Simulation summary

Co (Fm-3m), Ni substituting for Co, 1 in 27 / WC / density of states within about 0.4 eV of the Fermi energy: 1.133 states/eV per atom / DOS spin polarization near E_F: -61.00 % / net spin magnetic moment per cell: 43.01 μ_B / largest atomic spin magnetic moment: 1.690 μ_B
NbMoS₄ (niobium molybdenum sulfide) (P3̄m1), neutral S-on-Mo antisite (S_Mo), supercell size: 36 atoms / LDA (remark: doubtful) / density of states within about 0.4 eV of the Fermi energy: 0.460 states/eV per atom
Au₅Sn intermetallic (R32), neutral Au monovacancy (V_Au) (next to 9 Au and 3 Sn), supercell size: 24 atoms / r²SCAN (remark: doubtful) / density of states within about 0.4 eV of the Fermi energy: 0.298 states/eV per atom
AlB2-type NbB2 (P6/mmm), Zr substituting for Nb, 1 in 8 / r²SCAN / density of states within about 0.4 eV of the Fermi energy: 0.312 states/eV per atom
HfZr₃V₂Re₆ intermetallic (P3m1) / PBE / density of states within about 0.4 eV of the Fermi energy: 0.810 states/eV per atom / enthalpy of mixing ΔH_mix from the P63/mmc end members Hf₂VRe₃ and Zr₂VRe₃: -0.077 meV per atom
CoAl₇ intermetallic (P1̄), Mn-for-Co substitution (Mn_Co), sublattice concentration 1/4 / PBEsol / density of states within about 0.4 eV of the Fermi energy: 0.482 states/eV per atom / DOS spin polarization near E_F: -9.22 % / net spin magnetic moment per cell: 2.485 μ_B / largest atomic spin magnetic moment: 2.401 μ_B
Sr2Pd2In (C2/c) / r2SCAN+rVV10 / density of states within about 0.4 eV of the Fermi energy: 0.435 states/eV per atom
L12 TiCo3 (Pm-3m) / PBEsol / density of states within about 0.4 eV of the Fermi energy: 1.197 states/eV per atom / DOS spin polarization near E_F: -44.86 % / largest atomic spin magnetic moment: 0.913 μ_B
Zr5Al2C3 (R-3m), N substituting for C (site 1 of 2), 1 in 9 / PBEsol (remark: doubtful: it relaxed to a cell whose proportions differ from the given one's by over 8%) / density of states within about 0.4 eV of the Fermi energy: 0.334 states/eV per atom
GeSi₄C₄Sn (Cm), neutral C self-interstitial (Cᵢ), supercell size: 30 atoms / TPSS / density of states within about 0.4 eV of the Fermi energy: 0.054 states/eV per atom
Ta₂NbN₃ (tantalum niobium nitride) (P6̄) / PBEsol (remark: doubtful) / density of states within about 0.4 eV of the Fermi energy: 0.151 states/eV per atom
rutile-type CrO₂, neutral Cr monovacancy (V_Cr), supercell size: 24 atoms / r²SCAN / density of states within about 0.4 eV of the Fermi energy: 0.332 states/eV per atom / DOS spin polarization near E_F: 99.92 % / net spin magnetic moment per cell: 10 μ_B / largest atomic spin magnetic moment: 2.150 μ_B
bcc Fe (Im-3m), Ni substituting for Fe, 1 in 32 / PBEsol / density of states within about 0.4 eV of the Fermi energy: 0.975 states/eV per atom / DOS spin polarization near E_F: 22.89 % / largest atomic spin magnetic moment: 2.201 μ_B
TiAl₂ intermetallic (Cmcm) / PBEsol / density of states within about 0.4 eV of the Fermi energy: 0.690 states/eV per atom
SrAg4Sb2 (R-3m) / LDA / density of states within about 0.4 eV of the Fermi energy: 0.155 states/eV per atom
In₈PN₃As₄ (R3m) / r²SCAN / density of states within about 0.4 eV of the Fermi energy: 0.149 states/eV per atom
Ti2NbAl9 (P-1) / vdW-DF2 / density of states within about 0.4 eV of the Fermi energy: 0.369 states/eV per atom
AgO (P42/mmc), neutral Ag vacancy, 32-atom cell / r²SCAN / density of states within about 0.4 eV of the Fermi energy: 0.458 states/eV per atom
Rh₂P (rhodium phosphide) (Fm3̄m) / PBE / density of states within about 0.4 eV of the Fermi energy: 0.331 states/eV per atom
ZrTaSe2Te2 (P2/m), neutral Te-on-Ta antisite, 24-atom cell / r²SCAN / density of states within about 0.4 eV of the Fermi energy: 0.403 states/eV per atom
TaWS₃Se (P3m1), Nb-for-Ta substitution (Nb_Ta), sublattice concentration 1/4 / LDA (remark: doubtful) / density of states within about 0.4 eV of the Fermi energy: 0.352 states/eV per atom
SrCu₂As₂ (strontium copper arsenide) (I4/mmm), neutral interstitial N (Nᵢ), supercell size: 25 atoms / PBEsol / density of states within about 0.4 eV of the Fermi energy: 0.346 states/eV per atom
Ni₆CuIn₃Au₂ intermetallic (Pmm2) / PBEsol / density of states within about 0.4 eV of the Fermi energy: 0.681 states/eV per atom
TiMoS2Te2 (P3m1), Bi substituting for Ti, 1 in 4 / rev-vdW-DF2 / density of states within about 0.4 eV of the Fermi energy: 0.383 states/eV per atom
Hf2SSe2Te (P3m1), I substituting for Se (site 2 of 2), 12.5% I / PBE+D3(BJ) (remark: doubtful) / density of states within about 0.4 eV of the Fermi energy: 0.236 states/eV per atom
Si₅C₄Ge (Cm) / PBE / density of states within about 0.4 eV of the Fermi energy: 0.089 states/eV per atom
Mo6AlSi (Pm-3), neutral Mo-on-Al antisite, 32-atom cell / WC / density of states within about 0.4 eV of the Fermi energy: 0.581 states/eV per atom
Hf₃Zr₄N₇ (hafnium zirconium nitride) (P1̄), F-for-N substitution (F_N) (next to 6 Zr), sublattice concentration 1/14 / PBE / density of states within about 0.4 eV of the Fermi energy: 0.333 states/eV per atom
IrCo2Ga3 (P4/mmm), neutral Ir vacancy, 24-atom cell / PBEsol / density of states within about 0.4 eV of the Fermi energy: 0.505 states/eV per atom / DOS spin polarization near E_F: 9.51 % / net spin magnetic moment per cell: 2.592 μ_B / largest atomic spin magnetic moment: 0.400 μ_B
HfN (hafnium nitride) (Fm3̄m) / PBE / density of states within about 0.4 eV of the Fermi energy: 0.280 states/eV per atom
Sr5Si3 (I4/mcm), neutral Si vacancy (8-fold site), 32-atom cell / LAK / density of states within about 0.4 eV of the Fermi energy: 0.395 states/eV per atom
CaBe₂Ge₂ (calcium beryllium germanide) (P4/nmm), neutral Be-on-Ge antisite (Be_Ge) (4-fold site), supercell size: 30 atoms / revTPSS / density of states within about 0.4 eV of the Fermi energy: 0.184 states/eV per atom